* Ge1 Sb2 Se1 Te3, nanosheet, -1% uniaxial strain along the shortest lattice vector: GLLB-SC conduction-band effective mass 0.12 m0